Computed values

With EAM (force field), we obtain for PtPdCu2 (Fm-3m) a minimum optical phonon frequency ω_min at the Γ point (imaginary modes negative) of 136.9 1/cm. With MACE-MPA-0 (machine-learned potential), we obtain for Y3Ni2CuAl3 (No. 189) a minimum optical phonon frequency ω_min at the Γ point (imaginary modes negative) of 97.55 1/cm. Calculations on Rh7Pt2 (No. 162) with PET-MAD-S 1.6 (machine-learned potential) yield a minimum optical phonon frequency ω_min at the Γ point (imaginary modes negative) of 86.86 1/cm. Calculations on Ga3BNAs3 (No. 8) with PET-OMat-S (machine-learned potential) yield a minimum optical phonon frequency ω_min at the Γ point (imaginary modes negative) of 55.35 1/cm. With optPBE-vdW, we obtain for MgTi2Mo (No. 123) a minimum optical phonon frequency ω_min at the Γ point (imaginary modes negative) of 124.8 1/cm. With DFT-PBEsol, we obtain for Co2PtAl3 (P4/mmm) a minimum optical phonon frequency ω_min at the Γ point (imaginary modes negative) of 79.74 1/cm. Calculations on BaAgSi (P213) with PET-MAD-S 1.6 (machine-learned potential) yield a minimum optical phonon frequency ω_min at the Γ point (imaginary modes negative) of 61.41 1/cm. Calculations on Ag2Cu3 (R-3m) with PET-OMat-S (machine-learned potential) yield a minimum optical phonon frequency ω_min at the Γ point (imaginary modes negative) of 46.54 1/cm.